First-principles data

When trigonal In$_3$Al$_3$Sb$_2$As$_4$ (space group P3m1, No. 156) (pressurized to 1 GPa) is calculated with PBEsol, the volume is 27 Å³ per atom.

When InGeTe2 (space group R-3m) is calculated with PBEsol, the calculated band gap is 0.0 eV.

We ran r2SCAN+rVV10 on TiPdNiAl (space group F-43m) and found that its volume is 14 Å³ per atom.

We ran LDA on tetragonal KAgC$_2$ (space group P4/mmm, No. 123) ((110) in-plane biaxial strain of -2.25%) and found that its lowest optical phonon at the zone centre (negative if imaginary) is 63.05 cm⁻¹.

We ran SevenNet-l3i5 (machine-learned potential) on cubic BaWF$_6$ (space group Fm$\bar{3}$m, No. 225) (+2% strain along the [001] axis, no transverse cell relaxation) and found that its energy relative to the unstrained cell is 3.048 meV/atom and its uniaxial stress, positive in tension is 1.880 GPa.

We ran r2SCAN+D4 on ZnMg3SeS3 (space group Pmm2) and found that its highest zone-centre vibration of the computed cell is 361.1 cm⁻¹.

We ran optPBE-vdW on hexagonal ordered AlTe$_{0.5}$Se$_{0.5}$ (space group P$\bar{6}$m2, No. 187) (remark: doubtful) and found that its electron effective mass is 0.19 electron masses.

We ran r2SCAN on orthorhombic Be$_2$CdS$_2$Se (space group Cmc2$_1$, No. 36) and found that its static dielectric constant is 9.

We ran r2SCAN+SOC on tetragonal TiWCN (space group I4$_1$md, No. 109) and found that its calculated band gap is 0.0 eV.

We ran r2SCAN on rhombohedral Zr$_2$AlN (space group R3m, No. 160) (in the unit cell of Zr$_2$GaN) and found that its resistivity from phonons at 300 K (in the basal plane) is 20.53 μΩ cm, its resistivity from phonons at 300 K (along c) is 47.82 μΩ cm, its electron-phonon coupling constant λ is 0.382 and its electrons' mean free path at 300 K is 6.725 nm.

When rhombohedral CsErS$_2$ (space group R$\bar{3}$m, No. 166) ((0001) in-plane biaxial strain of +2.4%) is calculated with r2SCAN, the magnetic moment is 0.8 μB per atom.

When TiMoRh3Co3 (space group P-4m2) is calculated with PBEsol, the volume is 12 Å³ per atom.